Calculated properties

## the second transition state in the aqueous oxidation of the Si-H bond of SiH3-H by H2O2 with F⁻, 3 further explicit waters, etchant at 1 mol/L, its parts already together, multistep oxidation; at this point: H-O forms, Si-H breaks, O-O breaks and H transfer
B3LYP-D4/C-PCM results
Si(central)–H(leaving) bond length: 1.607 angstrom
magnitude of the imaginary frequency ν‡: 710 cm^-1

## formation of Al(Cp)* and N(CH3)2* from Al(N(CH3)2)(Cp)* over the mixed Al/Ru-terminated (110) facet of RuAl
optB88-vdW//rev-vdW-DF2 results
remark: the same calculation in rev-vdW-DF2 missed its lab check; an adsorbate's ring lies on the surface, and has nearly left its metal; the saddle has no imaginary mode on a rigid slab; a much lower path may exist
activation barrier relative to the adsorbed reactant: 1.11 eV

## Si–O bond cleavage of Si(CH2CH2CF3)(CH3)2–OSiH3 by the F⁻ anion in aqueous solution (cluster model of a silylated oxide or low-k dielectric film), associative pathway, 3 additional explicit waters, etchant concentration 1 mol/L
ωB97M-V/SMD//B3LYP-D4 results
remark: this method missed its lab check
G(reactant complex) − G(separated reactants) at 25 °C: 37.2 kJ mol⁻¹
G(TS1) − G(separated reactants) for Si–F formation at 25 °C: 85.1 kJ mol⁻¹
free energy of the adduct intermediate relative to the isolated reactants at 25 °C: 75.5 kJ mol⁻¹
Gibbs free energy of TS2 (Si–O bond cleavage) relative to the separated reactants at 25 °C: 80.7 kJ mol⁻¹
Gibbs energy ΔG of the post-reactive complex relative to the reactants at infinite separation (25 °C): 56.6 kJ mol⁻¹

## loss of one H atom from adsorbed CHCOH to the Rh(100) surface, leaving CHCO* and H*
r2SCAN+rVV10//rev-vdW-DF2 results
remark: not checked against measurements
reaction energy relative to isolated adsorbed species, without coadsorbate interactions: 0.11 eV

## monoclinic HfO2 in P21/c, Zr on Hf's site next to Zr on Hf's site, charge -1, spin 1/2, about C1 symmetry, nucleus: Zr with 7 O at 2.09 to 2.30 Å, part of the defect and with the most spin
r2SCAN on HSE06 geometries results
remark: hardly checked against measurements for such a metal; the orbital term is left out, and may be large; the isotropic part lacks core polarization; in a test radical the isotropic part was over 25% off the all-electron value
anisotropic component (A∥ − A_iso)/2 of the ⁹¹Zr hyperfine tensor: -8.81 MHz

## reaction of HF with Ge(OH)3–OSiH3 (model compound for oxidized SiGe) that cleaves the Ge–O linkage in aqueous solution, with 1 more explicit water and 1 M etchant, adduct-forming associative path
DLPNO-CCSD(T)/CBS//B3LYP-D4 plus ωB97M-V/SMD solvation results
remark: this method missed its lab check; the change with temperature is unreliable
base-10 logarithm of the per-bond Eyring rate in s⁻¹ at 80 °C and an etchant concentration of 1 mol L⁻¹: 2.5

## N on Si's site near the interface of pseudomorphic Si0.75Ge0.25 on Si(001), Si side of interface 1, 2.4 Å in, site bound to 4 Si
TASK results
remark: one site in one model; one charge is only metastable; the same calculation in HSE06 missed its lab check
defect transition level (+1/0) above EV of Si0.75Ge0.25: -0.15 eV

## sapphire (Al2O3), iridium in an interstitial position (Ir_i), charge +2, spin 1/2, about Ci symmetry, nucleus: Ir with 6 O at 2.03 to 2.22 Å and 2 Al at 2.29 Å, part of the defect and with the most spin
HSE06 results
remark: transition-metal guests' couplings missed their lab check; the orbital term is left out, and may be large; the isotropic part lacks core polarization; in a test radical the isotropic part was over 25% off the all-electron value
anisotropic ¹⁹³Ir hyperfine constant b (A∥ = a + 2b): 18.1 MHz